First-principles data

clean TiN(100), reaction Mo(CO)6 → Mo(CO)5* + CO* at a full inhibitor layer of hexafluoroacetylacetone (enol) (bound by Hhfac → C5HO2F6* + ½ H2; 2.8 per nm²), less one molecule per cell,, 1.78 nm² cell, gas at 10 Pa by transition-state theory on rev-vdW-DF2//r²SCAN+rVV10 (remark: not checked against measurements; its electronic state is in doubt; the product can fall back, so it assumes a further step that takes 1 s; with estimated vibrations) => log10(r_net / s⁻¹) per site at 150 °C, competing reactions neglected -23.1, log10(r_net / s⁻¹) per site at 250 °C, competing reactions neglected -21.7, log10(r_net / s⁻¹) per site at 350 °C, competing reactions neglected -20.7
a-HfO2 with a surface OH coverage of 6.7 per nm², reaction O-[C3H9Si]* + Hf(NO3)4 → O-Hf(NO3)3* + [C3H9Si]NO3 at a full inhibitor layer of (dimethylamino)trimethylsilane (bound by SiMe3(NMe2) + H* → SiC3H9* + C2H7N; 2.5 per nm²), 1.19 nm² cell, gas at 10 Pa by transition-state theory on HSE06-D3(BJ)//r²SCAN+rVV10 (remark: not checked against measurements; one patch of a glass that a learned potential made; with estimated vibrations) => log10(r_net / s⁻¹) per site at 150 °C, competing reactions neglected -23.1, log10(r_net / s⁻¹) per site at 250 °C, competing reactions neglected -19.4, log10(r_net / s⁻¹) per site at 350 °C, competing reactions neglected -16.9
a-SiO2 with a surface OH coverage of 4.1 per nm², reaction CoCp(CO)2 → Co(C5H5)(CO)* + CO (CoCp(CO)2 = dicarbonyl(cyclopentadienyl)cobalt) at a full inhibitor layer of acetic acid (bound by AcOH + OH* → C2H3O2* + H2O; 3.4 per nm²), 1.45 nm² cell, gas at 10 Pa by transition-state theory on r²SCAN+rVV10 (remark: not checked against measurements; from a constrained structure, not a true saddle; one patch of a glass that a learned potential made; the slab has a lower form; with estimated vibrations) => log10(r_net / s⁻¹) per site at 150 °C, competing reactions neglected -21.5, log10(r_net / s⁻¹) per site at 250 °C, competing reactions neglected -17.4, log10(r_net / s⁻¹) per site at 350 °C, competing reactions neglected -14.6
clean (110) surface of tungsten, reaction [C4H9S]* + Ru(tmm)(CO)3 → [C4H9S]Ru(tmm)(CO)2* + CO (Ru(tmm)(CO)3 = tricarbonyl(trimethylenemethane)ruthenium) at a full inhibitor layer of butanethiol (bound by BuSH → C4H9S* + ½ H2; 6.1 per nm²), less one molecule per cell,, 1.48 nm² cell, gas at 10 Pa by transition-state theory on r²SCAN+rVV10 (remark: not checked against measurements; from a constrained structure, not a true saddle; the reference layer relaxed to a lower form; the separated products may be too high; the top may be a constrained point on the way into the layer; with estimated vibrations) => log10(r_net / s⁻¹) per site at 150 °C, competing reactions neglected -22.7, log10(r_net / s⁻¹) per site at 250 °C, competing reactions neglected -18.7, log10(r_net / s⁻¹) per site at 350 °C, competing reactions neglected -15.9
bare Ru(0001), reaction [C6H5O3P]H* + Ru(EtCp)2 → [C6H5O3P]Ru(EtCp)* + EtCpH (Ru(EtCp)2 = bis(ethylcyclopentadienyl)ruthenium) at a full inhibitor layer of phenylphosphonic acid (bound by PhPO3H2 → PC6H6O3* + ½ H2; 1.9 per nm²), 1.57 nm² cell, gas at 10 Pa by transition-state theory on r²SCAN+rVV10 (remark: not checked against measurements; from a constrained structure, not a true saddle; the product can fall back, so it assumes a further step that takes 1 s; with estimated vibrations) => log10(r_net / s⁻¹) per site at 150 °C, competing reactions neglected -5.5, log10(r_net / s⁻¹) per site at 250 °C, competing reactions neglected -7.1, log10(r_net / s⁻¹) per site at 350 °C, competing reactions neglected -6.8
clean (111) surface of copper, reaction Ru(tmm)(CO)3 → Ru(tmm)(CO)2* + CO* (Ru(tmm)(CO)3 = tricarbonyl(trimethylenemethane)ruthenium) at a full inhibitor layer of p-toluidine (bound by toluidine → C7H8N* + ½ H2; 4.0 per nm²), less one molecule per cell,, 1.48 nm² cell, gas at 10 Pa by transition-state theory on rev-vdW-DF2//r²SCAN+rVV10 (remark: not checked against measurements; from a constrained structure, not a true saddle; the inhibitors move aside, over an unknown barrier; the product can fall back, so it assumes a further step that takes 1 s; the top may be a constrained point on the way into the layer; with estimated vibrations) => log10(r_net / s⁻¹) per site at 150 °C, competing reactions neglected -8.8, log10(r_net / s⁻¹) per site at 250 °C, competing reactions neglected -9.6, log10(r_net / s⁻¹) per site at 350 °C, competing reactions neglected -10.2